formula; symmetry; functional; remark; magnetic moment per atom [μB per atom]
ClMoNbO5; #6; r²SCAN+D4; -; 0.00
FeNiAl2; Fm-3m; r²SCAN; -; 0.00
BaPPt; #198; r²SCAN; -; 0.00
O2RbSc; #194; r²SCAN; -; 0.00
Ag2BiCl6Na; #148; r²SCAN+rVV10; -; 0.00
BaNbS3; #194; r²SCAN; -; 0.00
α-ClNZr; -; r²SCAN+D4; -; 0.00
Al12Pd; #65; r²SCAN; -; 0.00
GeTi3; #82; PBEsol; -; 0.00
RhSi3Y; #107; r²SCAN; -; 0.00
LiPt3; #221; PBE; -; 0.00
ordered Ta0.5Nb0.5C; #166; r²SCAN; -; 0.00
AuHf; #129; PBE; -; 0.00
IrNdSi3; #107; r²SCAN; 4f moments left out; 0.00
Ga2La; #191; PBE; -; 0.00
Ag2Ba2O3; #12; r²SCAN; -; 0.00
MoNiP; Pnma; r²SCAN; -; 0.00
Cs2NaBiBr6; Fm-3m; r²SCAN; -; 0.00
RuTh; #221; PBE; -; 0.00
α-AlH4Na; -; r²SCAN; -; 0.00
Ca2Cl6Se3Sr4; #157; rev-vdW-DF2; -; 0.00
PbFCl-type FLaSe; -; r²SCAN+rVV10; -; 0.00
Li2Mg3S4; #166; r²SCAN; -; 0.00
S7Si3Te3Tl8; #1; r²SCAN+rVV10; -; 0.00
N5Ta4; #87; r²SCAN+rVV10; -; 0.00
Ge5In2Rh3; #139; r²SCAN; -; 0.00
AlCsPb2Te4; #121; r²SCAN+rVV10; -; 0.00
Ca2HgN2; #139; r²SCAN+rVV10; -; 0.00
Ni6Sn6Ta5; #144; r²SCAN; -; 0.00
BiF7GaRb; #2; r²SCAN; -; 0.00
HfNa2O3; #12; r²SCAN; -; 0.00
BFeNb; #189; r²SCAN; -; 0.12